DFT results

| formula | functional | remark | result |
|---|---|---|---|
| Mo0.25W0.75Te2/HfS2 van der Waals heterostructure | r2SCAN+rVV10 with HSE06 band edges | unreliable, as it has next to no gap | electron barrier from the lower sheet into the upper 1.15 eV |
| Cr(110) on Ta-ended TaN(0001) (tungsten carbide structure) | r2SCAN+rVV10 | - | work of separation 5.14 J/m²; work of adhesion (at most twice the metal's surface energy) 5.14 J/m²; contact angle 50.3 degrees; spacing 2.41 Å |
| P63/mmc Hf3Al3C5 (0001)/C2/c Y2SiO5 (20-1) | r2SCAN+rVV10 | this method failed a lab check: work of separation | work of separation 1.63 J/m² |
| Fm-3m Xe (110)/Pnnm InS (101) | r2SCAN+rVV10 | - | work of separation 0.142 J/m²; shortest distance across 3.91 Å; interface dipole -0.160 eV |